Calculated properties

According to r2SCAN, for its lowest face, Sc5Hf3N8 in R-3m has a γs of 1.56 J/m2 and a work function of 2.00 eV.

At the r2SCAN level, the Fe3AlSi2 (11-20) surface in P-3m1 (spin polarization neglected) shows a γ_surf of 2.47 J/m2.